First-principles data

AlGaInP₃ [P3m1], In-site Cd (CdIn), under +1% of biaxial strain in the (0001) plane (on the ordered crystal's own axes), 1 in 4 by r²SCAN+D4 -> substitution energy 1.2 eV
WMoS4, sheet by PBEsol -> EA 4.0 eV
AlGaP₂ [R3m], P-site Se (SeP) (next to 3 Al and 1 Ga), under +4.5% of biaxial strain in the (0001) plane ({111} on the underlying cubic axes), 1 in 14 by SevenNet-l3i5 (machine-learned potential) -> substitution energy -0.6 eV
InLa₂O₆Sc [P2₁/c], (010) surface, 5.9 Å film by WC -> EA 2.3 eV
Al₂BGaN₄ [Pm], neutral missing Ga atom (VGa), 32-atom cell, from the pure elements by r²SCAN+rVV10 -> E_f 6.5 eV
AlSb [F-43m], (110) surface, 13.1 Å film by PBEsol -> IP 4.9 eV; vs experimental value: ionisation energy = 5.15 eV (single crystal, (110) face, photoelectric threshold)
Al₃As₃In₂P₂ [Cm] by MACE-MPA-0 (machine-learned potential) -> polycrystalline shear wave velocity 2.803 km s⁻¹, elastic-constant Debye temperature TD 321.8 K
Hf2W2AlC3 [P-3m1], neutral W-on-Hf antisite (3-fold site), 48-atom cell, from the pure elements by r2SCAN (remark: doubtful: it includes the strain energy of another functional's geometry) -> E_f 1.6 eV
Mn₂Nb₂O₇ [C2/m] by MACE-MPA-0 (machine-learned potential) (remark: not the ground state) -> atomic volume 15 Å3/atom
N₃NaSi₂ [Cmc2₁] by PET-OMat-S (machine-learned potential) -> E_form -1.1 eV atom⁻¹
α-quartz germanium dioxide, Ge-site In (InGe), 1 in 9 by PBEsol -> net magnetic moment of the simulation cell (spin only) 1 Bohr magnetons, largest local magnetic moment (spin contribution) 0.222 Bohr magnetons
geversite (platinum diantimonide), neutral missing Pt atom (VPt), 24-atom cell by PBE -> average DOS within approximately ±0.4 eV of the Fermi level 0.393 states/eV per atom